First-principles data

According to r²SCAN+rVV10, monolayer MoSe₂ stacked on monolayer WTeSe has an interface binding energy of 17.4 meV/Å², a van der Waals gap of 3.52 Å and an interface dipole energy of 0.0116 eV.